Simulation summary

the gas-phase reaction Ti(CH3CH(CH3)O)4 → Ti(CH3CH(CH3)O)3(CH3CHO) + CH3 / a collision-limit estimate on r²SCAN-D4//PBE0-D3(BJ) with Lindemann falloff (remark: not checked against measurements) / log10 of an upper bound on the rate constant in s⁻¹ at 300 °C, in 100 Pa of N₂ -7.7
α-Al₂O₃(0001), hydroxylated, 15.3 bridging OH groups/nm², reaction O-H* + Hf(NEtMe)4 → O-Hf(NEtMe)3* + HNEtMe (first ligand exchange), 1.37 nm² slab cell / transition-state theory on rev-vdW-DF2//r²SCAN+rVV10 (remark: r2SCAN+rVV10 missed its lab check on barriers) / log₁₀ of the first-order rate constant for reaction from the adsorbed state, in s⁻¹, at 100 °C 7.7 / log₁₀ of the first-order rate constant for reaction from the adsorbed state, in s⁻¹, at 200 °C 8.8 / log₁₀ of the first-order rate constant for reaction from the adsorbed state, in s⁻¹, at 300 °C 9.5 / log₁₀ of the first-order rate constant for reaction from the adsorbed state, in s⁻¹, at 400 °C 9.9
O on N's site in a stack of monoclinic HfO₂(001) between TaN(001) electrodes, 4.3 Å deep in the electrode from interface 1, site with 6 Ta nearest neighbours, areal density 7.5×10¹³ cm⁻² / DFT (PBEsol) (remark: one site in one model; includes a wider rearrangement of the stack; not checked against measurements) / ΔE_f at the gate-electrode Fermi level, O₂ and N₂ molecules as references -1.03 eV
m-Hf₀.₅Zr₀.₅O₂ (010) slab in vacuum (P21/c, 6 cation layers), hafnium and zirconium occupying alternate planes, 3 H₂O added to each face of the 27 Å² cell / HSE06 on r²SCAN+rVV10 geometries (remark: not checked against measurements; some molecules are loosely bound and turn easily; sensitive to the arrangement of H) / abs. face-to-face vacuum-level offset 0.09 eV / ionisation energy minus that of the adsorbate-free film (taken from the bulk valence band edge, mean of both sides) -2.41 eV
the reaction Rh(acac)* → Rh* + acac* on Rh(111), acac: acetylacetonate / rev-vdW-DF2 (remark: the saddle has no imaginary mode on a rigid slab) / rhodium-oxygen distance in the activated complex (bond being broken) 2.63 angstrom / net Bader charge of the adsorbate at the transition state -0.50 e / E_ZPE(TS) − E_ZPE(IS) -0.04 eV
BuSH adsorbed on amorphous SiO2 with 4.1 F per nm², coverage 0.69 × 10¹⁴ cm⁻², molecular state / HSE06-D3//r²SCAN+rVV10 (remark: not checked against measurements; one small patch, and a learned potential made the glass; the surface is metastable, as it has a lower form) / ΔE_ads (negative means binding) -0.73 eV
am-HfO₂ with 6.7 F per nm² of surface, reaction HfI3* + F* + SiI4(g) → HfI4* + SiFI3(g) at a top Hf atom (originally bonded to 5 F and 1 O), lateral cell area of 1.19 nm² / rev-vdW-DF2//r²SCAN+rVV10 (remark: not checked against measurements; a state may be metastable; one patch of a glass that a learned potential made; the surface is metastable, as it has a lower form) / reaction energy of the ligand's uptake -0.21 eV
(Zn, Zr)-codoped w-GaN with Zn on 8.33% and Zr on 8.33% of cation sites, (0001) layer biaxially strained by 0%, one Ga₄₀Zn₄Zr₄N₄₈ quasirandom cell, no configurational averaging / r²SCAN+rVV10 / mean Born effective charge of gallium at right angles to the c axis 2.68 e / mean Born dynamical charge of Ga along [0001] or [001] (c axis) 2.80 e / mean Born effective charge of zinc at right angles to the c axis 1.92 e / mean Born dynamical charge of Zn along [0001] or [001] (c axis) 2.11 e / mean Born effective charge of zirconium at right angles to the c axis 3.83 e / mean Born dynamical charge of Zr along [0001] or [001] (c axis) 4.44 e
Al/P-codoped Hf₀.₅Zr₀.₅O₂ in the antipolar Pbca phase, 9.38 cation% Al and 9.38 cation% P, cell and ions relaxed to zero stress, single Hf₁₃Zr₁₃Al₃P₃O₆₄ SQS cell / HSE06 on r²SCAN+rVV10 geometries (remark: not checked against measurements) / calculated VBM–CBM gap (counting any defect levels) 5.0 eV
cubic HfZn₂₂ in Fd-3m / rev-vdW-DF2 (remark: not checked against measurements) / heat of formation at 298 K from harmonic phonons -0.041 eV/atom
amorphous In-Zn-O with In:Zn = 1:5, O atom (bonded to 1 In and 3 Zn; 2.87 Å from the defect) at interstitial H (charge -1; as a hydroxyl; nearest metals Zn at 2.4 Å, Zn at 2.4 Å, Zn at 2.6 Å, Zn at 2.8 Å and Zn at 2.9 Å) / HSE06 on r²SCAN geometries (remark: such values missed their lab check; a learned potential made the glass; it may ionize in a larger cell; metals trap two of the electrons, and in HSE06 such forms are almost never as stable as charge +1; includes a lasting rearrangement of the glass) / ¹⁷O NMR quadrupolar coupling parameter C_Q -2.47 MHz
reaction Ru(CH2CHCHCH)(PhEt)* → Ru(PhEt)* + CH2CHCHCH* on Ru(10-11), PhEt: ethylbenzene / RPBE//rev-vdW-DF2 (remark: this method puts whole depositions too far uphill) / energy of reaction with all species adsorbed separately -0.88 eV
InGaZnO₄ in a low-density amorphous state at 4.75 g/cm³, In atom (bonded to 6 O; to 5 O without the defect; 3.86 Å from the defect) at an O vacancy (charge 0; the missing O was bonded to 1 In and 3 Zn; nearest metals Zn at 1.6 Å, In at 1.6 Å, Zn at 2.3 Å, Zn at 3.0 Å and Zn at 3.1 Å) / LAK on r²SCAN geometries (remark: such values missed their lab check, which had only other elements; a learned potential made the glass; includes a lasting rearrangement of the glass) / ¹¹⁵In nuclear quadrupole coupling constant (C_Q) 283 MHz
the reaction N2* → 2 N* on Ni/Si-terminated NiSi(111) / harmonic transition-state theory on RPBE//rev-vdW-DF2 (remark: the reactant is unbound in this method, so this means little) / log10 of the rate constant of the forward reaction in s⁻¹ at 200 °C 2.7 / log10 of the rate constant of the forward reaction in s⁻¹ at 300 °C 4.5 / log10 of the rate constant of the forward reaction in s⁻¹ at 400 °C 5.9
the reactant complex of the gas-phase silylation AlF3 + SiH2Cl2 → Al(SiHCl2)F2 + HF, singlet / PW6B95-D3(BJ)//ωB97X-D3(BJ) (remark: not checked against measurements) / relative enthalpy ΔH at 298 K (isolated reactants taken as zero) -60.4 kJ/mol
the second transition state in the aqueous cleavage of the Si-N bond of Si(OH)3-NHSiH3 (a cluster model of silicon nitride) by HF with HCl, 3 further explicit waters, etchant at 1 mol/L, its parts already together, associative path; at this point: Si-N breaks / B3LYP-D4/C-PCM / length of the Si–N bond to the leaving group 2.420 angstrom / magnitude of the imaginary vibrational frequency 152 cm⁻¹
diamond-cubic germanium in Fd-3m, N at an interstitial site (Nᵢ), chemical potentials referenced to the elemental phases / r²SCAN with HSE06 band edges (remark: an unsure finite-size correction; a lower state may be missing; not checked against measurements) / defect formation enthalpy with the Fermi energy at midgap 2.67 eV / most stable charge state with the Fermi level at midgap -1 e
isolated neutral Sn–Cs atom pair, lowest electronic state found, classical scattering, repulsive part of the potential, vs. center-of-mass energy / scalar-relativistic Hartree-Fock (remark: not checked against measurements) / MTCS at 100 eV 6.26 Å² / MTCS at 300 eV 3.85 Å² / MTCS at 1000 eV 2.16 Å² / MTCS at 3000 eV 1.14 Å²
Sb_3 on fully CH₃-terminated Si(111) (one CH₃ on each top Si atom), prior to any reaction with the substrate / r²SCAN+rVV10 (remark: this method missed its lab check; may include a change of the surface itself) / energy of the heaped or upright form less the flat-lying form 0.09 eV
atomic O adsorbed on Mo(110) precovered with 1.7 PhEt per nm², 1.75 nm² cell, PhEt: ethylbenzene / rev-vdW-DF2 (remark: this method missed its lab check on clean surfaces; the search may have missed a lower arrangement of the layer; the clean surface's cell may differ in width) / ΔΔE_ads vs. clean surface (positive = weaker binding) -0.05 eV
Mo(NH₂)Br₂* + H* → Mo(NH₂)Br* + HBr* on the Mo/N-terminated β-Mo₂N(001) surface / optB88-vdW//rev-vdW-DF2 (remark: the same calculation in rev-vdW-DF2 missed its lab check; close to its periodic image, so may depend on the cell's size; no saddle, and the path may rise further) / maximum energy along the proposed reaction path, relative to the separately adsorbed reactants 2.28 eV
rutile TiO2 with 2 Sc for Ti and 2 interstitial H in 8 formula units, lowest arrangement found, stress-free, space group P1, the ideal rutile cell's axes a ≤ b / r²SCAN+rVV10 (remark: not checked against measurements) / unit-cell edge length a 4.571 angstrom / cell length b 4.764 angstrom / unit-cell dimension c 3.022 angstrom / unit-cell volume per formula unit (V/Z) 32.90 Å3 / max(abs(α − 90°), abs(β − 90°), abs(γ − 90°)) 0.4 deg
cubic tantalum monocarbide in Fm-3m, mode I cleavage on (110), both surfaces Ta–C terminated, initial interplanar distance 1.58 Å at the cleavage plane / r2SCAN meta-GGA (remark: r2SCAN probably overstates the clean faces' magnetism) / largest magnetic moment on any atom after rigid separation by 3.6 Å 0.14 Bohr magnetons / maximum atomic moment m_max in the large-separation limit of rigid cleavage 0.19 Bohr magnetons
wurtzite Al₀.₆₇Sc₀.₃₃N(0001) capacitor with short-circuited Pt(111) electrodes, 8 cation planes thick, ordered alloy with zigzag chains of the rarer cation, fcc Pt strained to fit the film, abrupt single-domain model, with Si in place of all the outermost cations at its top interface / LDA on r²SCAN+rVV10 geometries (remark: not checked against measurements; an electrode reconstructed; such voltages were far off in lab checks, mostly with the wrong sign) / internal bias voltage at zero displacement field (top minus bottom electron barrier height) 0.16 V